- overall reaction TiBr4 (g) + 2SiCl4 (g) + 6H2 (g) → TiSi2 (s) + 4HBr (g) + 8HCl (g): RPBE//rev-vdW-DF2 (remark: this method missed its lab check, putting depositions too far uphill) electronic reaction energy 8.69 eV, reaction free energy with each gas at 1 bar (200 °C) 6.36 eV, reaction free energy with each gas at 1 bar (300 °C) 5.88 eV, reaction free energy with each gas at 1 bar (400 °C) 5.40 eV
- the reaction RhF6(g) + 4 [Al(CH3)2Cl]2(g) + 9/2 H2(g) → RhAl(s) + 4 Al(CH3)Cl2(g) + 3 Al(CH3)F2(g) + 9 CH4(g): optB88-vdW//rev-vdW-DF2 (remark: this method missed its lab check, putting depositions too far uphill) electronic reaction energy -17.36 eV, reaction free energy with each gas at 1 bar (200 °C) -21.40 eV, reaction free energy with each gas at 1 bar (300 °C) -22.32 eV, reaction free energy with each gas at 1 bar (400 °C) -23.21 eV
- reaction Co(acac)3(g) + 13/2 SiH2Cl2(g) → CoSi2(s) + 9/2 SiCl2(g) + 9/2 C2H2(g) + 6 CO(g) + 21/2 H2(g) + 4 HCl(g), acac: acetylacetonate: RPBE//rev-vdW-DF2 (remark: this method missed its lab check, putting depositions too far uphill) electronic reaction energy 25.21 eV, reaction free energy with each gas at 1 bar (200 °C) 7.52 eV, reaction free energy with each gas at 1 bar (300 °C) 4.38 eV, reaction free energy with each gas at 1 bar (400 °C) 1.22 eV
- reaction 1/2 [RhCl(PF3)2]2(g) + 1/6 (CH3)2NNH2(g) → Rh(s) + 2 PF3(g) + 1/3 HCN(g) + HCl(g): rev-vdW-DF2 (remark: this method missed its lab check, putting depositions too far uphill) electronic reaction energy 1.56 eV, reaction free energy with each gas at 1 bar (200 °C) -0.69 eV, reaction free energy with each gas at 1 bar (300 °C) -1.10 eV, reaction free energy with each gas at 1 bar (400 °C) -1.50 eV
- reaction Ni(EtCp)2(g) + Al(CH3)3(g) → NiAl(s) + 2 cyclo[C(CHCH3)CHCHCHCH](g) + 3/8 CH3CCH(g) + H2(g) + 15/8 CH4(g): r2SCAN+rVV10//rev-vdW-DF2 (remark: this method missed its lab check, putting depositions too far uphill) electronic reaction energy 0.54 eV, reaction free energy with each gas at 1 bar (200 °C) -1.61 eV, reaction free energy with each gas at 1 bar (300 °C) -2.00 eV, reaction free energy with each gas at 1 bar (400 °C) -2.38 eV
- reaction Ni(Me-amd)2(g) + 2/3 Si3H8(g) → NiSi2(s) + 2 HMe-amd(g) + 5/3 H2(g), HMe-amd: N,N'-dimethylacetamidine, Me-amd: N,N'-dimethylacetamidinate: RPBE//rev-vdW-DF2 (remark: this method missed its lab check, putting depositions too far uphill) electronic reaction energy -2.54 eV, reaction free energy with each gas at 1 bar (200 °C) -3.43 eV, reaction free energy with each gas at 1 bar (300 °C) -3.64 eV, reaction free energy with each gas at 1 bar (400 °C) -3.84 eV
- reaction TiBr4(g) + 5/2 [AlCl3]2(g) + 7/2 H2(g) → TiAl(s) + 4 AlBrCl2(g) + 7 HCl(g): optB88-vdW//rev-vdW-DF2 (remark: this method missed its lab check, putting depositions too far uphill) electronic reaction energy 10.89 eV, reaction free energy with each gas at 1 bar (200 °C) 7.63 eV, reaction free energy with each gas at 1 bar (300 °C) 6.98 eV, reaction free energy with each gas at 1 bar (400 °C) 6.35 eV
- the reaction 3 MoCl4(g) + 1/2 Si2Cl6(g) + 15/2 H2(g) → Mo3Si(s) + 15 HCl(g): RPBE//rev-vdW-DF2 (remark: this method missed its lab check, putting depositions too far uphill) electronic reaction energy 2.84 eV, reaction free energy with each gas at 1 bar (200 °C) 0.41 eV, reaction free energy with each gas at 1 bar (300 °C) -0.10 eV, reaction free energy with each gas at 1 bar (400 °C) -0.61 eV
- reaction 6 Ir(s) + Si2H6(g) → 2 Ir3Si(s) + 3 H2(g): RPBE//rev-vdW-DF2 (remark: not checked against measurements) electronic reaction energy -3.05 eV, reaction free energy with each gas at 1 bar (200 °C) -4.04 eV, reaction free energy with each gas at 1 bar (300 °C) -4.22 eV, reaction free energy with each gas at 1 bar (400 °C) -4.41 eV
- reaction NiCp(NO)(g) + 4 Al(CH3)3(g) → NiAl3(s) + AlCp(g) + HCN(g) + CO(g) + 5/2 H2(g) + 10 CH3(g): r2SCAN+rVV10//rev-vdW-DF2 (remark: this method missed its lab check, putting depositions too far uphill) electronic reaction energy 17.12 eV, reaction free energy with each gas at 1 bar (200 °C) 9.36 eV, reaction free energy with each gas at 1 bar (300 °C) 8.03 eV, reaction free energy with each gas at 1 bar (400 °C) 6.70 eV
- the reaction NbCp(CO)4(g) + 16/3 SiH2Cl2(g) → NbSi2(s) + 10/3 SiHCl3(g) + 5/3 CH3CCH(g) + 4 CO(g) + 5/2 H2(g) + 2/3 HCl(g): RPBE//rev-vdW-DF2 (remark: this method missed its lab check, putting depositions too far uphill) electronic reaction energy 4.10 eV, reaction free energy with each gas at 1 bar (200 °C) 0.07 eV, reaction free energy with each gas at 1 bar (300 °C) -0.70 eV, reaction free energy with each gas at 1 bar (400 °C) -1.46 eV
- reaction Ni(Me-amd)2(g) → Ni(s) + HMe-amd(g) + CH3NC(CH3)NCH2(g), HMe-amd: N,N'-dimethylacetamidine, Me-amd: N,N'-dimethylacetamidinate: r2SCAN+rVV10//rev-vdW-DF2 (remark: this method missed its lab check, putting depositions too far uphill) electronic reaction energy 0.37 eV, reaction free energy with each gas at 1 bar (200 °C) -0.45 eV, reaction free energy with each gas at 1 bar (300 °C) -0.61 eV, reaction free energy with each gas at 1 bar (400 °C) -0.77 eV
- Mo(C6H6)2(g) + 4 SiHCl3(g) → MoSi2(s) + 2 C6H6(g) + 2 SiCl4(g) + 4 HCl(g): optB88-vdW//rev-vdW-DF2 (remark: this method missed its lab check, putting depositions too far uphill) electronic reaction energy 0.50 eV, reaction free energy with each gas at 1 bar (200 °C) -1.30 eV, reaction free energy with each gas at 1 bar (300 °C) -1.67 eV, reaction free energy with each gas at 1 bar (400 °C) -2.03 eV
- the reaction Mo(CH2CHCHCH2)3(g) + 24 N2O(g) → Mo(s) + 12 CO2(g) + 9 H2(g) + 24 N2(g): rev-vdW-DF2 (remark: this method missed its lab check, putting depositions too far uphill) electronic reaction energy -54.97 eV, reaction free energy with each gas at 1 bar (200 °C) -70.93 eV, reaction free energy with each gas at 1 bar (300 °C) -73.71 eV, reaction free energy with each gas at 1 bar (400 °C) -76.56 eV
- reaction 3 [Al(N(CH3)2)3]2(g) + Ru(tmm)(CO)3(g) → RuAl6(s) + 53/6 HN(CH3)2(g) + 55/6 CH3NCH2(g) + 4/3 CH3CCH(g) + 3 CO(g) + 1/2 H2(g), tmm: trimethylenemethane: rev-vdW-DF2 (remark: this method missed its lab check, putting depositions too far uphill) electronic reaction energy 23.25 eV, reaction free energy with each gas at 1 bar (200 °C) 6.73 eV, reaction free energy with each gas at 1 bar (300 °C) 3.58 eV, reaction free energy with each gas at 1 bar (400 °C) 0.46 eV
- reaction 2 Ru(Me-amd)2(CO)2(g) + 4 SiHCl3(g) → Ru2Si3(s) + SiCl4(g) + 4 CH3NCCH2(g) + 4 HCN(g) + 4 CO(g) + 4 H2(g) + 8 HCl(g), Me-amd: N,N'-dimethylacetamidinate: optB88-vdW//rev-vdW-DF2 (remark: this method missed its lab check, putting depositions too far uphill) electronic reaction energy 21.27 eV, reaction free energy with each gas at 1 bar (200 °C) 6.15 eV, reaction free energy with each gas at 1 bar (300 °C) 3.46 eV, reaction free energy with each gas at 1 bar (400 °C) 0.78 eV